Computed values

Calculations on Ti5In4Al in P4/mmm with HSE12s yield a calculated band gap of 0.0 eV.